1. Ba₄La₂RuSbO₁₂ (space group C2/m): r2SCAN electron density of states mass 4.8 m_e, effective density of conduction states at 300 K 2.6e+20 per cm³, distance to the next conduction band of its spin 0.15 eV, hole mass 4.6 m_e, hole density of states mass 7.3 m_e, effective density of valence states at 300 K 5e+20 per cm³
2. Fr₃CrF₆ (space group Fm3̄m): r2SCAN+U electron density of states mass 6.1 m_e, effective density of conduction states at 300 K 3.8e+20 per cm³, distance to the next conduction band of its spin 0.00 eV, distance to the conduction bottom of the other spin 0.16 eV, hole density of states mass 46 m_e, effective density of valence states at 300 K 7.9e+21 per cm³
3. Ba₃Np₂O₇ (space group I4/mmm): r2SCAN electron density of states mass 2.8 m_e, effective density of conduction states at 300 K 1.2e+20 per cm³, distance to the next conduction band of its spin 0.07 eV, hole mass 3.9 m_e, hole density of states mass 5.3 m_e, effective density of valence states at 300 K 3e+20 per cm³
4. SbF₅ (space group C2/c): r2SCAN+rVV10 electron density of states mass 0.83 m_e, effective density of conduction states at 300 K 1.9e+19 per cm³, distance to the next conduction band 1.88 eV, hole mass 17 m_e, hole density of states mass 20 m_e, effective density of valence states at 300 K 2.2e+21 per cm³
5. KSbCl6 (space group C2/c): r2SCAN+rVV10 electron density of states mass 1.1 m_e, effective density of conduction states at 300 K 3e+19 per cm³, distance to the next conduction band 0.33 eV, hole mass 12 m_e, hole density of states mass 14 m_e, effective density of valence states at 300 K 1.3e+21 per cm³
6. Ba₃AgF₇ (space group Cmcm): r2SCAN electron density of states mass 0.62 m_e, effective density of conduction states at 300 K 1.2e+19 per cm³, distance to the next conduction band 1.79 eV, hole mass 5.2 m_e, hole density of states mass 11 m_e, effective density of valence states at 300 K 9.1e+20 per cm³
7. K₃NdTb₂S₆ (space group C2/m): r2SCAN+rVV10 electron density of states mass 1.4 m_e, effective density of conduction states at 300 K 4.1e+19 per cm³, distance to the next conduction band 0.46 eV, hole mass 0.91 m_e, hole density of states mass 1.7 m_e, effective density of valence states at 300 K 5.4e+19 per cm³
8. Ba₂Pa₂O₇ (space group Imma): r2SCAN electron density of states mass 9.5 m_e, effective density of conduction states at 300 K 7.3e+20 per cm³, distance to the next conduction band 0.06 eV, hole mass 1.1 m_e, hole density of states mass 1.1 m_e, effective density of valence states at 300 K 2.9e+19 per cm³
9. K₃H₂I (space group P3̄m1): r2SCAN+rVV10 electron density of states mass 1.3 m_e, effective density of conduction states at 300 K 3.6e+19 per cm³, distance to the next conduction band 1.11 eV, hole mass 4.0 m_e, hole density of states mass 8.4 m_e, effective density of valence states at 300 K 6.1e+20 per cm³
10. Cs₂(H₃PO₄)(SeO₄) (space group P2₁/c): r2SCAN electron density of states mass 0.69 m_e, effective density of conduction states at 300 K 1.4e+19 per cm³, distance to the next conduction band 0.51 eV, hole density of states mass 27 m_e, effective density of valence states at 300 K 3.6e+21 per cm³, distance to the next valence band 0.00 eV
11. PbHfGeO5 (space group C2/c): r2SCAN electron density of states mass 3.5 m_e, effective density of conduction states at 300 K 1.7e+20 per cm³, distance to the next conduction band 0.59 eV, hole mass 1.1 m_e, hole density of states mass 1.2 m_e, effective density of valence states at 300 K 3.4e+19 per cm³
12. C20H32O6 (space group C2): r2SCAN+rVV10 electron density of states mass 5.1 m_e, effective density of conduction states at 300 K 2.9e+20 per cm³, distance to the next conduction band 0.11 eV, hole mass 12 m_e, hole density of states mass 10 m_e, effective density of valence states at 300 K 8.1e+20 per cm³
13. AgMnAsS₃ (space group P4₃22): r2SCAN electron density of states mass 0.99 m_e, effective density of conduction states at 300 K 2.5e+19 per cm³, distance to the next conduction band of its spin 0.00 eV, hole mass 1.2 m_e, hole density of states mass 2.0 m_e, effective density of valence states at 300 K 7e+19 per cm³
14. Li₂SbAsS₄ (space group Imma): r2SCAN electron density of states mass 1.2 m_e, effective density of conduction states at 300 K 3.4e+19 per cm³, distance to the next conduction band 0.10 eV, hole mass 1.0 m_e, hole density of states mass 2.9 m_e, effective density of valence states at 300 K 1.2e+20 per cm³
15. Rb₂MgVF₆ (space group Fm3̄m): r2SCAN+U electron density of states mass 0.30 m_e, effective density of conduction states at 300 K 4.1e+18 per cm³, distance to the next conduction band of its spin 0.67 eV, distance to the conduction bottom of the other spin 0.31 eV, hole mass 20 m_e, hole density of states mass 27 m_e
16. FeC4O4·2H2O (space group R-3): r2SCAN+U+rVV10 electron density of states mass 9.6 m_e, effective density of conduction states at 300 K 7.5e+20 per cm³, distance to the next conduction band of its spin 0.00 eV, distance to the conduction bottom of the other spin 0.00 eV, hole mass 2.3 m_e, hole density of states mass 1.4 m_e
17. Na₂ZnRh₂O₆ (space group C2/m): r2SCAN electron density of states mass 6.2 m_e, effective density of conduction states at 300 K 3.8e+20 per cm³, distance to the next conduction band of its spin 0.01 eV, distance to the conduction bottom of the other spin 1.93 eV, hole mass 2.0 m_e, hole density of states mass 1.5 m_e
18. RbAuP (space group Cmce): r2SCAN+rVV10 electron density of states mass 1.2 m_e, effective density of conduction states at 300 K 3.4e+19 per cm³, distance to the next conduction band 0.12 eV, hole mass 0.74 m_e, hole density of states mass 3.8 m_e, effective density of valence states at 300 K 1.9e+20 per cm³
19. Tl₆Ge₂O₇ (space group P3̄): r2SCAN electron density of states mass 0.44 m_e, effective density of conduction states at 300 K 7.4e+18 per cm³, distance to the next conduction band 0.25 eV, hole mass 1.3 m_e, hole density of states mass 2.1 m_e, effective density of valence states at 300 K 7.8e+19 per cm³
20. Mg30ZnVO32 (space group P4/mmm): r2SCAN+U electron density of states mass 0.25 m_e, effective density of conduction states at 300 K 3.2e+18 per cm³, distance to the next conduction band of its spin 1.33 eV, distance to the conduction bottom of the other spin 0.07 eV, hole density of states mass 21 m_e, effective density of valence states at 300 K 2.4e+21 per cm³
21. Fr₂NaScI₆ (space group Fm3̄m): r2SCAN+rVV10 electron density of states mass 7.5 m_e, effective density of conduction states at 300 K 5.2e+20 per cm³, distance to the next conduction band 0.00 eV, hole mass 1.2 m_e, hole density of states mass 5.1 m_e, effective density of valence states at 300 K 2.9e+20 per cm³
22. LuZnPO (space group R3̄m): r2SCAN electron density of states mass 0.37 m_e, effective density of conduction states at 300 K 5.6e+18 per cm³, distance to the next conduction band 0.88 eV, hole mass 0.49 m_e, hole density of states mass 1.4 m_e, effective density of valence states at 300 K 3.9e+19 per cm³
23. M'-fergusonite HoTaO₄: r2SCAN electron density of states mass 3.1 m_e, effective density of conduction states at 300 K 1.4e+20 per cm³, distance to the next conduction band 0.12 eV, hole mass 2.3 m_e, hole density of states mass 2.3 m_e, effective density of valence states at 300 K 8.9e+19 per cm³
24. Ba₂Co(BO₃)₂ (space group C2/m): r2SCAN+U electron density of states mass 30 m_e, effective density of conduction states at 300 K 4.1e+21 per cm³, distance to the next conduction band of its spin 0.94 eV, hole mass 5.1 m_e, hole density of states mass 7.8 m_e, effective density of valence states at 300 K 5.4e+20 per cm³
25. BaCaVF7 (space group P21/c): r2SCAN+U electron density of states mass 20 m_e, effective density of conduction states at 300 K 2.2e+21 per cm³, distance to the next conduction band of its spin 0.00 eV, distance to the conduction bottom of the other spin 1.24 eV, hole density of states mass 20 m_e, effective density of valence states at 300 K 2.3e+21 per cm³
26. Na2Sr(CO3)2 (space group R-3): r2SCAN electron density of states mass 0.62 m_e, effective density of conduction states at 300 K 1.2e+19 per cm³, distance to the next conduction band 0.49 eV, hole mass 6.7 m_e, hole density of states mass 13 m_e, effective density of valence states at 300 K 1.2e+21 per cm³
27. B₂O₃-I: r2SCAN electron density of states mass 3.2 m_e, effective density of conduction states at 300 K 1.4e+20 per cm³, distance to the next conduction band 0.00 eV, hole mass 9.1 m_e, hole density of states mass 24 m_e, effective density of valence states at 300 K 3e+21 per cm³
28. Fr2AmCl8 (space group C2/m): r2SCAN+rVV10 electron density of states mass 15 m_e, effective density of conduction states at 300 K 1.4e+21 per cm³, distance to the next conduction band of its spin 0.00 eV, hole mass 2.4 m_e, hole density of states mass 6.2 m_e, effective density of valence states at 300 K 3.9e+20 per cm³
29. LiMo₃O₄(PO₄)₃ (space group P1̄): r2SCAN+U electron density of states mass 7.6 m_e, effective density of conduction states at 300 K 5.2e+20 per cm³, distance to the next conduction band of its spin 0.00 eV, distance to the conduction bottom of the other spin 0.01 eV, hole mass 5.9 m_e, hole density of states mass 5.2 m_e
30. CdO (space group P63/mmc): r2SCAN electron density of states mass 0.11 m_e, effective density of conduction states at 300 K 9.6e+17 per cm³, distance to the next conduction band 4.65 eV, hole mass 1.1 m_e, hole density of states mass 4.7 m_e, effective density of valence states at 300 K 2.6e+20 per cm³
31. CaTi2IrO8 (space group Cmmm): r2SCAN electron density of states mass 5.2 m_e, effective density of conduction states at 300 K 3e+20 per cm³, distance to the next conduction band of its spin 0.08 eV, hole mass 0.87 m_e, hole density of states mass 3.1 m_e, effective density of valence states at 300 K 1.4e+20 per cm³
32. Fe₂GaO₂(BO₃) (space group Pbam): r2SCAN+U electron density of states mass 0.27 m_e, effective density of conduction states at 300 K 3.6e+18 per cm³, distance to the next conduction band of its spin 0.58 eV, distance to the conduction bottom of the other spin 0.13 eV, hole mass 4.4 m_e, hole density of states mass 6.6 m_e